DFT results

HfTaC2 (space group P4/mmm, tetragonal), P_C defect (next to 2 Hf and 4 Ta), 1 out of 16 by LDA -> substitutional energy 1.32 eV
InBTeF4 (space group F-43m), Sb substituting for Te, 1 in 4 by rev-vdW-DF2 (remark: doubtful: it includes the strain energy of another functional's geometry) -> substitutional energy 0.64 eV
GaBP2 (space group P-4m2, tetragonal), Fe_Ga defect, 1 out of 8 by RPBE (remark: doubtful: it includes the strain energy of another functional's geometry) -> substitutional energy 0.41 eV
La2NP (space group R-3m, rhombohedral), O_N defect, +1% biaxial strain in the (0001) plane (cubic {111}), 1 in 7 substituted by LDA (remark: doubtful: it includes the strain energy of another functional's geometry) -> substitutional energy -3.56 eV
In4CN3 (space group Pm-3m), P substituting for C, 1 in 4 by GGA-PBEsol -> substitutional energy -1.55 eV
YAl3In2N6 (space group P3m1), O substituting for N (site 1 of 6), 1 in 24 by LDA (remark: doubtful: it includes the strain energy of another functional's geometry) -> substitutional energy -2.77 eV
rock-salt HfN (space group Fm-3m, cubic), Nb_Hf defect, 1 out of 27 by r²SCAN (remark: doubtful) -> substitutional energy 1.32 eV
MoAsBr, S_Br defect in a sheet, 1 out of 12 by PET-OMat-S (machine-learned potential) -> substitutional energy -1.06 eV
SnGeSiN4 (space group Imma, orthorhombic), Sb_Ge defect, 1 out of 4 by rSCAN (remark: doubtful: it includes the strain energy of another functional's geometry) -> substitutional energy 2.87 eV
cubic Laves phase HfFe2, Zn_Fe defect, 1 out of 16 by SevenNet-l3i5 (machine-learned potential) -> substitutional energy 0.45 eV
willemite-II Si3N4 (space group I-43d, cubic), Ce_Si defect, 1 out of 24 by GGA-PBEsol -> substitutional energy 1.90 eV
Ge3Si3N8 (space group P-6, hexagonal), Al_Ge defect, 1 out of 6 by revPBE (remark: doubtful: it includes the strain energy of another functional's geometry) -> substitutional energy -1.77 eV
Mg2SiO4 (space group P-3m1, trigonal), N_O defect (site 2 of 2), 1 out of 24 by GGA-PBEsol -> substitutional energy 5.53 eV
Ge3N4 (space group I-43d, cubic), O_N defect, 1 out of 16 by r2SCAN+D3(BJ) (remark: doubtful: it includes the strain energy of another functional's geometry) -> substitutional energy -0.23 eV
In4PAs2Sb (space group P3m1, trigonal), Ge_P defect, 1 out of 4 by PET-MAD-S 1.6 (machine-learned potential) -> substitutional energy 1.01 eV
Hf2Sn2S7Te (space group Cm, monoclinic), Sc_Hf defect, 1 out of 4 by r²SCAN -> substitutional energy 0.32 eV